InScAs4N6 (space group No. 156); DFT (PBEsol); volume: 14.4 Å³ per atom
WHfSe4 (space group No. 156); rev-vdW-DF2; lattice constant a: 3.544 Å; lattice constant c: 12.52 Å; density: 8.271 g/cm³; mean distance to the nearest neighbour: 2.613 Å
MgAg2La (space group No. 225); vdW-DF-C09; bulk modulus: 67 GPa
ordered HgTe0.75Se0.25 (space group No. 215); PBE0; calculated band gap: 0.00 eV
NaAg4As2 (space group R-3m); DFT (PBEsol); density of states within about 0.2 eV of the Fermi level: 0.304 states/eV per atom
YTaO4 (space group No. 12); MACE-MPA-0+D3(BJ) (machine-learned potential); lowest optical phonon at the zone centre (negative if imaginary): 40.49 cm⁻¹
SrZrO3 (space group No. 221), under 20 GPa pressure; r2SCAN meta-GGA; calculated band gap: 4.21 eV
ordered Ge0.25Si0.75 (space group No. 44), +1.5% (010) biaxial strain; DFT (PBEsol); longest distance from Ge to its first shell of neighbours: 2.455 Å; strain normal to the (010) plane: -0.493 %
Rb2PbO3 (space group Cmcm); DFT (PBEsol); density: 5.842 g/cm³; mean distance to the nearest neighbour: 2.316 Å; lattice constant a: 10.78 Å; lattice constant b: 7.464 Å; lattice constant c: 6.024 Å; mean distance from the Rb site to its 5 nearest neighbours: 2.924 Å [experimental value: Rb2PbO3 (Pnma): density 5.69 g/cm³ (directly measured, not X-ray density)]
Al2TiO5 (space group Cmc21), +2% uniaxial strain along [010]; optB88-vdW; calculated band gap: 3.30 eV
AuSbPBr (space group No. 156); PBE+D3(BJ) (remark: doubtful); shortest distance from Au to its first shell of neighbours: 2.211 Å
dhcp Al, under 6 GPa pressure; optB88-vdW (remark: without LO-TO splitting); highest zone-center phonon frequency: 325 cm⁻¹
ordered W0.5Mo0.5O3 (space group No. 129), +1% (001) biaxial strain; SevenNet-l3i5 (machine-learned potential); volume: 14.7 Å³ per atom
half-Heusler LiZnAs (space group No. 216); TASK; calculated band gap: 1.99 eV [experimental value: band gap 1.5 eV (direct)]
ordered HgSe0.2Te0.8 (space group No. 44); DFT (PBEsol); volume: 33.4 Å³ per atom
HfMn6Sn6 (space group No. 191), +1.5% [0001] uniaxial strain; PET-OMat-S (machine-learned potential); volume: 17.7 Å³ per atom
LiNiI4, 2D form; DFT-LDA; work function: 5.67 eV
AlRe3 (space group No. 225); DFT (PBEsol); formation energy: 0.01 eV per atom
LiAuRe2O8 (space group No. 82); revPBE (remark: doubtful: it includes the strain energy of another functional's geometry); formation energy: -1.20 eV per atom
SbGa5As6 (space group No. 157); PET-MAD-S 1.6 (machine-learned potential); elastic constant C44: 18.31 GPa; Poisson's ratio (Hill average): 0.387; longitudinal speed of sound in a polycrystal: 3.744 km/s; transverse speed of sound in a polycrystal: 1.608 km/s; elastic Debye temperature: 185.7 K
Hf2VNiSi4 (space group No. 6); PET-OMat-S (machine-learned potential); shear modulus (Hill average): 53.25 GPa; Young's modulus (Hill average): 140.2 GPa; Poisson's ratio (Hill average): 0.317; longitudinal speed of sound in a polycrystal: 5.086 km/s; transverse speed of sound in a polycrystal: 2.634 km/s; elastic Debye temperature: 350.9 K
In4Ga4SSe7 (space group P3m1); r²SCAN+D3(BJ); calculated band gap: 0.95 eV
NdLiOS (space group No. 129); MACE-MPA-0 (machine-learned potential); elastic constant C44: 33.77 GPa; Poisson's ratio (Hill average): 0.263; longitudinal speed of sound in a polycrystal: 5.236 km/s; transverse speed of sound in a polycrystal: 2.970 km/s; elastic Debye temperature: 383.0 K
WMo2Si6 (space group No. 21), -1.6% [010] uniaxial strain; DFT (PBEsol); volume: 13.2 Å³ per atom